## Ge₆SiC [P3m1]
r²SCAN results
density of states within about 0.4 eV of the Fermi level: 0.076 states/eV per atom